Computed values

Crystal & Functional & Remark & Result \\
\hline
the reaction cyclo[CH(O)CHCHCHCH]* → cyclo[CCHCH(O)CHCH]* + H* on Ru(10-11) & harmonic transition-state theory on RPBE//rev-vdW-DF2 & - & log10 of the forward rate constant in s⁻¹ (200 °C) 8.2; log10 of the forward rate constant in s⁻¹ (300 °C) 9.1; log10 of the forward rate constant in s⁻¹ (400 °C) 9.7; log10 of the backward rate constant in s⁻¹ (300 °C, per site at unit coverages) 7.4 \\
elementary step *Al(CH3)3F + *MoF4 → *Al(CH3)2F + *Mo(CH3)F4 on the Mo(110) surface & harmonic transition-state theory on optB88-vdW//rev-vdW-DF2 & the same calculation in rev-vdW-DF2 missed its lab check on barriers & log10 of the forward rate constant in s⁻¹ (200 °C, per site at unit coverages) 1.2; log10 of the forward rate constant in s⁻¹ (300 °C, per site at unit coverages) 3.2; log10 of the forward rate constant in s⁻¹ (400 °C, per site at unit coverages) 4.5 \\